## Ca1 Fe3 O4 in Pm-3m, No. 221, spins up-up-down
r2SCAN results
mean density of states in a window of roughly ±0.2 eV centred on EF: 0.392 states/eV per atom
spin polarisation of the electronic states near the Fermi level: -68.30 %
largest on-site spin moment: 3.492 μB
energy referenced to the calculation started from parallel spins: 70.31 meV per Fe atom

## Pb7 Si1 Sn2 in Cm, No. 8
r²SCAN+rVV10 results
mean density of states in a window of roughly ±0.2 eV centred on EF: 0.202 states/eV per atom

## Co1 Nb5 W4 in P4/mmm, No. 123
PBEsol results
remark: not the ground state; doubtful
mean density of states in a window of roughly ±0.2 eV centred on EF: 0.790 states/eV per atom

## Fe1 Ge1 Ti1 in P63/mmc, No. 194
r2SCAN results
mean density of states in a window of roughly ±0.2 eV centred on EF: 0.801 states/eV per atom

## Bi-IV in Cmce, -2.25% biaxial strain in the (010) plane
PBEsol results
mean density of states in a window of roughly ±0.2 eV centred on EF: 0.529 states/eV per atom
mean in-plane stress σ∥ (positive = tensile): -2.100 GPa

## Zr2MoGe2 in P4/mbm
vdW-DF3-opt1 results
remark: doubtful: the k-mesh, or the interpolation on it, may be too coarse
mean density of states in a window of roughly ±0.2 eV centred on EF: 0.295 states/eV per atom

## B1 ScSe, -3% biaxial strain in the (111) plane
TASK results
mean density of states in a window of roughly ±0.2 eV centred on EF: 0.546 states/eV per atom
mean magnitude of the group velocity on the Fermi surface: 6.855 10⁵ m/s

## Cu1 In1 Ni2 in P4/mmm, No. 123
MGGAC results
mean density of states in a window of roughly ±0.2 eV centred on EF: 0.342 states/eV per atom